Computed values

## gaseous GaMe(iBu), name: isobutyl(methyl)gallium
CCSD(T)//ωB97X-D3(BJ) results
remark: not checked against measurements
IP_vert: 6.74 eV
adiabatic ionisation energy: 5.69 eV
EA_v: 0.66 eV
AEA: 1.14 eV
vertical photodetachment energy of the anion: 1.44 eV